Simulation summary

| compound | case | functional | remark | desorption energy of the volatile product [eV] |
|---|---|---|---|---|
| OH-covered amorphous SiO2 (4.1 nm⁻²) | etch step (*O)2SiF(OH) + HF(g) + H2O(g) → (*O)SiF2(OH) + *OH + H2O(g) (HF breaking the Si-O back bond, with H2O as the proton's relay), bonded neighbors of one Si in the initial state: F (1.59 Å), O (1.59 Å), O (1.61 Å), O (1.63 Å), lateral cell area 1.45 nm² | RPBE//r2SCAN+rVV10 | not checked against measurements; a better way to the gas may need less; one patch of a glass that a learned potential made; one site of one small amorphous model; the reference surface relaxed to a lower form; the surface is metastable, as it has a lower form | 0.29 |